DFT results

reactant complex of the gas-phase reaction Ti(N(CH3)2)4 + SiH(NH2)3 → TiH(N(CH3)2)3 + Si(NH2)3(N(CH3)2), singlet; second reactant: a molecular model of a hydride on nitride; surface modeled: silicon nitride by ωB97X-D3(BJ) => d(Ti–N) for the bond broken by the reaction 2.25 Å, Ti-N Mayer bond order (bond broken by the reaction) 0.34, d(Si–H) for the bond broken by the reaction 1.72 Å, Si-H Mayer bond order (bond broken by the reaction) 0.47, Ti-H bond distance (bond that forms during the reaction) 1.85 Å, Mayer bond order of the Ti–H bond formed in the reaction 0.40
diamond-cubic Ge [Fd-3m], In on Ge's site, charge -1 by HSE06 => isotropic on-site force constant of In 10.6 eV/Å²
W single atom on free-standing 1L 1H-MoS₂ with an opposite-face S divacancy at minimum separation, at 6% biaxial tensile strain, TS for passing through the sheet by r2SCAN+rVV10 => out-of-plane distance from the center plane of the sheet 0.00 Å, Bader charge on the W atom 0.17 e, Hirshfeld spin moment of W 0.15 Bohr magnetons, spin moment of the whole cell (N↑ − N↓) 2 Bohr magnetons, closest W–Mo distance 2.38 Å, deformation energy of the sheet 0.59 eV
polar Pca2₁ phase of Hf₀.₅Zr₀.₅O₂ with 3.12 cat.% Ca and compensating vacancies on 1.56% of O sites, (111) epitaxial film, +1% biaxial strain, alloy modeled by one Zr₁₆Hf₁₅CaO₆₃ SQS by r2SCAN+rVV10 => mean BEC of Ca 2.53 e, mean BEC of Hf 5.22 e, mean BEC of Zr 5.30 e, mean BEC of O -2.63 e
interstitial H in amorphous In-Zn oxide (In:Zn = 2:1), charge +1, as a hydroxyl whose O is bonded to In at 2.21 Å, In at 2.30 Å, In at 2.37 Å, with the next O 2.41 Å from H by r²SCAN (remark: a learned potential made the glass; this method's wavenumbers just missed their lab check) => harmonic O-H stretching frequency 3690 cm-1, O–H bond length 0.970 Å, Bader charge on H 0.58 e
an isolated pair of neutral Pd and Os atoms, lowest electronic state found, relative to the separate atoms by scalar-relativistic MP2 (remark: not checked against measurements) => interaction energy ΔE_int at 0.4 Å 7853.5 eV, interaction energy ΔE_int at 1 Å 248.4 eV
decomposition of adsorbed Si(CH₃)₃(OH) to adsorbed Si(CH₃)₂(OH) and adsorbed CH₃ on the Mo(110) surface by harmonic transition-state theory on rev-vdW-DF2 (remark: this method missed its lab check on barriers; the saddle is mainly another motion than the bond's breaking) => log10 of the forward rate constant in s⁻¹ at 200 °C 4.6, log10 of the forward rate constant in s⁻¹ at 300 °C 5.7, log10 of the forward rate constant in s⁻¹ at 400 °C 6.4, log10 of the reverse reaction rate per site in s⁻¹ at unit coverages and 300 °C -1.6, log₁₀ of the surface reaction probability per collision from the gas phase at 300 °C -2.6
Si (silicon), C at a substitutional site adjacent to a vacancy (CSi–VSi), charge -2, atom: C with 3 Si at 1.86 to 1.87 Å, part of the defect by r2SCAN ΔSCF (remark: such values missed their lab check; the ground state's spin is unsure; one k-point can split like atoms by about 0.3 eV) => C 1s core-level binding energy shift relative to substitutional C on the Si site in charge state 0 -2.39 eV, C 1s BE shift due to initial-state effects, relative to the C-on-Si defect at q = 0 -2.34 eV, final-state screening term in ΔEB(C 1s) relative to C_Si(q = 0) -0.05 eV
a-GaZnO (Ga:Zn = 1:5), H atom (of a hydroxyl; nearest O at 0.968 and 2.31 Å; its O has Zn at 2.02 Å (which has 4 O), Zn at 2.11 Å (5 O), Zn at 2.12 Å (4 O)) at interstitial H (charge +1; as a hydroxyl; nearest metals Zn at 2.3 Å, Zn at 2.4 Å, Zn at 2.5 Å, Zn at 2.7 Å and Zn at 2.7 Å) by LAK on r2SCAN geometries (remark: such values missed their lab check, which had only other elements; a learned potential made the glass; includes a lasting rearrangement of the glass) => ²H quadrupole coupling C_Q (eQV_zz/h) 0.295 MHz, asymmetry parameter of the nuclear quadrupole interaction 0.02
CH₂C(CH₂)NH adspecies on the Si termination of CoSi₂(111) by r2SCAN+rVV10//rev-vdW-DF2 (remark: the same calculation in rev-vdW-DF2 missed its lab check) => formation energy E_f with respect to gaseous CH₄, NH₃ and H₂ 2.72 eV
methylated amorphous SiO2 (a model of SiOCH), with 2.8 Si-CH3 and 1.4 OH per nm², tricarbonyl(trimethylenemethane)ruthenium adsorbed on a full inhibitor layer of octylphosphonic acid (bound by OctPO3H2 + OH* → PC8H18O3* + H2O; 0.7 per nm²), 1.45 nm² cell, gas at 10 Pa by transition-state theory on rev-vdW-DF2//r2SCAN+rVV10 (remark: not checked against measurements; one patch of a glass that a learned potential made; the slab may have a lower form; with estimated vibrations) => lg θeq for molecular adsorption at 250 °C, with no reactions considered -9.0
anion dissociation (GeF₃(NH₂)⁻ → GeF₂(NH₂) + F⁻, gas phase) by ωB97M-V//ωB97X-D3(BJ) (remark: not checked against measurements) => D(0 K) 2.76 eV
surface reaction SiCl₃N(C(CH₃)(NCH₃))(CH₃)(ads) → Me-amd(ads) + SiCl₃(ads) on NiSi(111) (Ni/Si termination), Me-amd: N,N'-dimethylacetamidinate by optB88-vdW//rev-vdW-DF2 (remark: not checked against measurements; a lower, chelated state may have been missed) => ΔE of reaction with adsorbates at infinite separation -1.38 eV
body-centered cubic magnesium by r²SCAN (remark: the lattice has imaginary phonons at 295 K in one or more functionals) => lattice parameter a 3.557 Å
bare r-TiO₂(110) (rutile phase), surface O atom (bonded to 3 Ti, and to Mo of the adsorbate; 1.3 Å below the adsorbate-free surface's top heavy atom) beside the adsorbed product of the step MoO2Cl2 → MoO2Cl* + Cl*, θ = 0.87 nm⁻² by r2SCAN+rVV10 (remark: the product may have lower forms) => d_min(O–Ti) 1.95 Å, largest bond length d(O–Ti) 2.11 Å, oxygen–molybdenum bond distance to the adsorbate 2.36 Å
gaseous AlH(nPr), name: hydrido(propyl)aluminium by PBE0-D3(BJ)//ωB97X-D3(BJ) => ionization energy (adiabatic) 6.27 eV
decomposition of adsorbed Al(CH₃CH(CH₂)CH₃)F₂ to adsorbed AlF₂ and CH₃CH(CH₂)CH₃ on aluminum-terminated Al₃Ta(110) by RPBE//rev-vdW-DF2 (remark: an earlier saddle may be higher) => energy barrier for the surface reaction from the adsorbed initial state 1.07 eV, Ea,app (from the gas-phase reactant) -0.24 eV
the gas-phase dissociative electron attachment e⁻ + SOCl2 → SOCl + Cl⁻ by r2SCAN-D4//ωB97X-D3(BJ) (remark: not checked against measurements) => thermochemical threshold at 0 K -1.32 eV
(314̄3) twin-matrix interface in HCP osmium by r²SCAN (remark: this method missed its lab check) => excess energy of the grain boundary per unit area 2.638 J m-2, areal excess volume 0.33 Å
layer of Ni adatoms on the (110) surface of NiAl with mixed Al-Ni termination, cell cross-section 0.94 nm^2 by r2SCAN+rVV10//rev-vdW-DF2 (remark: not checked against measurements; may include the slab's own magnetism) => adlayer formation energy per adsorbate at 17.0/nm², with bulk Ni as the reference state 0.28 eV, adlayer formation energy per adsorbate at 19.2/nm², with bulk Ni as the reference state 0.31 eV
polar Pca2₁ phase of HfO₂ with 3.12 cat.% Mg and compensating vacancies on 1.56% of O sites, coherently strained (111) film, -2% biaxial, disorder represented by one Hf₃₁MgO₆₃ quasirandom cell, single ferroelectric domain, 1-axis long, 3-axis parallel to the fluorite-referenced polarization by r2SCAN+rVV10 (remark: not checked against measurements) => e33 piezoelectric coefficient -1.61 C m⁻², e31 piezoelectric coefficient -1.10 C m⁻², e32 piezoelectric coefficient -1.46 C m⁻², e15 piezoelectric coefficient -0.15 C m⁻², e24 piezoelectric coefficient 0.65 C m⁻²
solid Mg(C5Me5)2, molecular crystal, SG P21/c, 6 f.u./primitive cell by PBE0-D4//rev-vdW-DF2 (remark: the same calculation in rev-vdW-DF2 missed its lab check on differences between like compounds) => electronic sublimation energy (no vibrational corrections) 90.8 kJ/mol, estimated sublimation enthalpy ΔH_sub at 298 K (static ΔE_sub − 2RT) 85.8 kJ/mol, DFT-D4 dispersion term in the electronic sublimation energy 106.6 kJ/mol
CH₂CCHCCH on the Al/Ir-terminated (110) surface of IrAl by RPBE//rev-vdW-DF2 (remark: the same calculation in rev-vdW-DF2 missed its lab check) => adsorption energy ΔE_ads (exothermic negative) -2.23 eV, formation energy with CH₄(g) and H₂(g) as reference states 7.42 eV
bare amorphous Al2O3, reaction O-[C4H12NSi]* + MoO2Cl2 → O-MoOCl2(O[C4H12NSi])* at a full inhibitor layer of (dimethylamino)trimethylsilane (bound by SiMe3(NMe2) → SiC4H12N* + CH3*; 0.9 per nm²), 1.11 nm² cell, gas at 10 Pa by transition-state theory on rev-vdW-DF2//r2SCAN+rVV10 (remark: not checked against measurements; an unconfirmed saddle; one patch of a glass that a learned potential made; the product can fall back, so it assumes a further step that takes 1 s; with estimated vibrations) => log10(net TOF / s⁻¹) at 250 °C, without competing reactions -13.7, log10(net TOF / s⁻¹) at 400 °C, without competing reactions -11.1, log10(net TOF / s⁻¹) at 550 °C, without competing reactions -11.2
intermediate of the gas-phase silylation Rh(EtCp)(chd) + SiH4 → Rh(SiH3)(chd) + EtCpH, singlet, whose only reacting bonds are the old Rh-C and the new Rh-Si; EtCpH: 1-ethylcyclopentadiene, chd: 1,3-cyclohexadiene by PBE0-D3(BJ)//ωB97X-D3(BJ) (remark: not checked against measurements) => ΔH(298 K) relative to separated reactants -24.7 kJ/mol
bare TiN(100), reaction [C5H4N]* + Ru(PhEt)(Et-chd) → [C5H4N]Ru(PhEt)* + Et-chd (Ru(PhEt)(Et-chd) = (1-ethyl-1,4-cyclohexadiene)(ethylbenzene)ruthenium) at a full inhibitor layer of pyridine (bound by pyridine → C5H4N* + ½ H2; 4.5 per nm²), 1.78 nm² cell, gas at 10 Pa by transition-state theory on r2SCAN+rVV10 (remark: not checked against measurements; from a constrained structure, not a true saddle; its electronic state is in doubt; with estimated vibrations) => Arrhenius activation energy of the reaction from the adsorbed state at 250 °C 6.14 eV, lg(A/s⁻¹) for the forward reaction of the adsorbed reactant, T = 250 °C 13.9, log10 k_fwd (k_fwd in s⁻¹, adsorbed reactant) at 250 °C -45.3
aqueous-phase Si–O bond scission in the SiO₂ cluster model Si(OSiH₃)₂F-OSiH₃ by HF in the presence of HCl, associative reaction path, 1 M etchant as a preformed complex, 3 added explicit waters by ωB97M-V/SMD//B3LYP-D4 (remark: this method missed its lab check; in ωB97M-V/SMD it lies below a neighboring minimum, so is no barrier from that side) => Gibbs free energy of TS3 (Si-O bond cleavage) relative to the separated reactants at 25 °C 42.8 kJ/mol
gaseous SiH2FCl⁺, doublet, cation of: chlorofluorosilane by ωB97X-D3(BJ) => lowest Hirshfeld spin population (Nα − Nβ) on one H atom 0.03, maximum Hirshfeld spin population ρs(H) 0.29, Hirshfeld spin on F 0.02, Hirshfeld spin on Cl 0.49
elementary step *BO → *B + *O on W(110) by RPBE//rev-vdW-DF2 => energy barrier for the surface reaction from the adsorbed initial state 1.09 eV
gas-phase reaction InMe2(acac) → InMe2 + acac, acac: acetylacetonato by ωB97M-V//PBE0-D3(BJ) (remark: not checked against measurements) => bond dissociation enthalpy, ΔH_298 399.9 kJ/mol, free energy change ΔG for the reaction at 298 K, 1 bar 339 kJ/mol, free energy change ΔG for the reaction at 500 K, 1 bar 296 kJ/mol, free energy change ΔG for the reaction at 700 K, 1 bar 254 kJ/mol
cubic RuAl (ruthenium aluminide) [Pm3̄m, no. 221], Ni incorporated on the Ru sublattice (NiRu), Δμi ≤ 0 and vacancy E_f ≥ 0 as the only bounds on the rich limits, no limits from other compounds by optB86b-vdW on r2SCAN geometries (remark: not checked against measurements) => defect formation energy of dissolved Ni, Ru-rich chemical potentials, bulk Ni reference -0.32 eV, defect formation energy of dissolved Ni, Al-rich chemical potentials, bulk Ni reference -1.57 eV
bare Ru(0001) versus amorphous Ta2O5 with 4.7 OH per nm², initial uptake of bis(ethylcyclopentadienyl)ruthenium after the inhibitor trimethoxy(propyl)silane (100 Pa; a layer with a one-molecule gap in each cell wherever it stays), precursor at 10 Pa by transition-state theory on optB88-vdW//r2SCAN+rVV10 (no better than guessing on published processes) (remark: r2SCAN+rVV10 missed its lab check on sticking probabilities; first steps on ideal surfaces, not a film's selectivity; one patch of a glass that a learned potential made; the slab has a lower form; this approach missed its lab check on selectivity; uptake on Ta2O5 is rough) => log10[uptake rate on Ru(0001) / uptake rate on Ta₂O₅] at 250 °C 12.5